{"compound": "BiInTe2", "space_group": "R-3m", "system": "temperature: 300", "method": "Boltzmann equation in r²SCAN", "mean relative phonon linewidth at room temperature (r2SCAN) [%]": 4.7, "relative coherence contribution to the lattice thermal conductivity at room temperature (r2SCAN) [%]": 14.35}
{"compound": "Sc3GeN2", "space_group": "P-3m1", "system": "temperature: 300", "method": "Boltzmann equation in r²SCAN", "mean relative phonon linewidth at room temperature (r2SCAN) [%]": 6.2, "ratio of coherence conductivity κc to total lattice thermal conductivity κL at room temperature (BTE with the r2SCAN functional) [%]": 4.38}
{"compound": "argyrodite-type Ag8SiS6", "space_group": "Pna21", "method": "Boltzmann equation in r²SCAN", "mean relative phonon linewidth at room temperature (r2SCAN) [%]": 40.2}
{"compound": "Gd3GaO6", "space_group": "Cmc21", "system": "temperature: 300", "method": "Boltzmann equation in r²SCAN", "mean relative phonon linewidth at room temperature (r2SCAN) [%]": 2.0, "ratio of coherence conductivity κc to total lattice thermal conductivity κL at room temperature (BTE with the r2SCAN functional) [%]": 7.02}
{"compound": "LiLaTe2", "space_group": "R-3m", "method": "Boltzmann equation in r²SCAN", "mean relative phonon linewidth at room temperature (r2SCAN) [%]": 39.9}
{"compound": "SnV2O6", "space_group": "P42/mnm", "system": "temperature: 300", "method": "Boltzmann equation in r²SCAN", "mean relative phonon linewidth at room temperature (r2SCAN) [%]": 3.5, "ratio of coherence conductivity κc to total lattice thermal conductivity κL at room temperature (BTE with the r2SCAN functional) [%]": 12.75}